Simulation summary

r²SCAN run on K3ClBr2 (P-3m1), external pressure of 2 GPa finished: lowest zone-center optical phonon frequency (negative if imaginary) = 71.05 1/cm, mean clamped-ion dielectric constant = 2.491, orientationally averaged refractive index in the long-wavelength limit = 1.578, birefringence (n_e − n_o) = -0.002
GGA-PBEsol run on Zr-Nb compound ZrNb5 (C2/m) finished: lowest zone-center optical phonon frequency (negative if imaginary) = 108.2 1/cm
r²SCAN run on Cr-Ru compound Cr4Ru (I4/m), biaxial ε_∥ = -1%, (001) plane finished: lowest zone-center optical phonon frequency (negative if imaginary) = 179.8 1/cm
r2SCAN+D3(BJ) run on Ca2H2BrI (P4mm) finished: lowest zone-center optical phonon frequency (negative if imaginary) = 70.84 1/cm, mean clamped-ion dielectric constant = 3.991, orientationally averaged refractive index in the long-wavelength limit = 1.998, birefringence (n_e − n_o) = -0.035